{"formula": "(100)-oriented NiPtFe₂ surface", "sg": "I4/mmm", "case": "slab thickness = 5.5 Å", "xc": "BEEF-vdW", "DOS near EF (about ±0.2 eV) [states/eV per atom]": 1.028, "spin polarization near the Fermi level [%]": -67.21, "largest single-site spin moment (m_max) [μ_B]": 3.064}
{"formula": "(010)-oriented Sn₄NiPd surface", "sg": "P2₁/c", "case": "slab thickness = 3.5 Å", "xc": "HSE03", "DOS near EF (about ±0.2 eV) [states/eV per atom]": 0.607}
{"formula": "(110)-oriented CoRuMgSi surface", "sg": "F4̄3m", "case": "slab thickness = 12.3 Å", "xc": "r2SCAN meta-GGA", "DOS near EF (about ±0.2 eV) [states/eV per atom]": 0.652}
{"formula": "ZnRhSr", "case": "(100) slab, ca. 9 Å thick, in the ordered crystal's own setting", "xc": "rVV10", "remark": "doubtful", "DOS near EF (about ±0.2 eV) [states/eV per atom]": 0.429}